DFT results

| crystal | space group | case | method | remark | electron affinity [eV] | experiment |
|---|---|---|---|---|---|---|
| (11-20)-oriented Ra2AsI surface | R-3m, No. 166 | slab thickness = 9.8 Å | PBEsol | - | 2.17 | - |
| In3Ga2AsSb4 | Cm | (010) surface, 4.4 Å film | PBEsol | - | 3.79 | - |
| (100)-oriented SnGe2 surface | Imma, No. 74 | 8.4 Å layer with hydrogen surface passivation | HSEsol | doubtful: this k-mesh is coarse for a metal | 3.46 | - |
| ZnPSeS2 | - | sheet | LDA | - | 4.30 | - |
| (100)-oriented Rb5Cl4I surface | C2/m, No. 12 | slab thickness = 13.6 Å | HSE12s | - | 0.98 | - |
| (010)-oriented InBi2S4I surface | C2/m, No. 12 | slab thickness = 9.8 Å | LDA | - | 4.30 | - |
| (11-20)-oriented hexagonal Gd2O3 surface | P-3m1, No. 164 | slab thickness = 5.6 Å | HISS | - | 1.22 | Gd2O3 (Ia-3): electron affinity 2.5 eV |
| (110)-oriented half-Heusler CdNaAs surface | - | slab thickness = 18.4 Å | PBEsol | - | 3.57 | - |
| (010)-oriented InBNP surface | Cm, No. 8 | slab thickness = 6.0 Å | PBEsol | - | 4.04 | - |
| (10-10)-oriented RhNiF6 surface | R-3, No. 148 | slab thickness = 4.3 Å | r2SCAN | - | 7.76 | - |
| Sn2S3Se | Cm, No. 8 | 2D slab, 1L | LDA | doubtful | 5.64 | - |
| MgTl2Cl4 | C2/m | (100) surface, 11.6 Å film | vdW-DF-C09 | - | 2.92 | - |